DFT results

Mg2Pb3GeSn2Se8 [C2/m] by PBEsol (remark: doubtful: the gap is so narrow that the bands may be crossed or inverted) -> calculated direct gap Eg,dir 0.124 eV
Mn2TiS4 [Cm], -0.8% biaxial strain in the (001) plane by r2SCAN -> density of states within about 0.2 eV of the Fermi energy 0.310 states/eV per atom, spin polarization near EF 47.26 %, maximum local spin moment 4.312 Bohr magnetons, strain energy Es 1.230 meV atom⁻¹, average of the two in-plane principal stresses (tension taken as positive) -0.948 GPa
AuSi4Sb2 [C2/m] by HISS -> density of states within about 0.2 eV of the Fermi energy 0.219 states/eV per atom
rhombohedral ordered Sn0.6Si0.4 [R-3m], under 1 GPa pressure by optPBE-vdW -> cell volume per atom 29 Å3/atom
Zn2Hg2SSe3 [P3m1] by PET-MAD-S 1.6 (machine-learned potential) -> cell volume per atom 25 Å3/atom
monoclinic MoTlOCl4 [C2], +3% uniaxial strain parallel to [001] by TASK -> magnetization M 0.1 Bohr magnetons per atom
orthorhombic BaSBr [Immm] by r2SCAN -> cell volume per atom 36 Å3/atom
tetragonal TaMn4Mo5 [P4/mmm] by r2SCAN (remark: doubtful) -> formation energy per atom 0.2 eV per atom